Calculated properties

At the DFT-r2SCAN level, orthorhombic TiIrPd intermetallic in Cmcm, no. 63 shows a DOS at EF of 0.66 per eV per atom.

According to DFT-r2SCAN, PaRuAsH in P4/nmm has a DOS at EF of 0.63 per eV per atom.